Calculated properties

With harmonic transition-state theory on RPBE//rev-vdW-DF2, we obtain for the surface reaction H2O(ads) + I(ads) → HI(ads) + OH(ads) on γ-TiAl(110), Al-terminated a log10 of the backward rate constant in s⁻¹ (300 °C, per site at unit coverages) of 11.0.
With harmonic transition-state theory on rev-vdW-DF2, we obtain for the conversion of surface-bound H2 to 2 H adatoms on the Ru(0001) facet with an EtCp surface density of 1.3 per nm² (1.59 nm² cell) (remark: this method missed its lab check on clean surfaces' barriers) a log10 of the backward rate constant in s⁻¹ (300 °C, per site at unit coverages) of 8.2 and a log10 of the reaction probability per collision from the gas (300 °C, if the layer doesn't block it) of 0.0.